Computed values

O-deficient site (V_O) with added N close to the a-Al₂O₃/a-InGaZn₄O₇ interface (z = 2.2 Å into amorphous InGaZn₄O₇, with z = 0 at interface 1) was studied in HSE06 (remark: one site in one model; the defect moves or rebonds away from this site), where its nearest-neighbor distance of the N atom, to O, charge state +4 equals 1.326 Å, its IAO partial charge on N (charge state +4) equals -0.03 e and its largest local magnetic moment by Hirshfeld analysis, on N, charge state +4 equals 0.56 μB.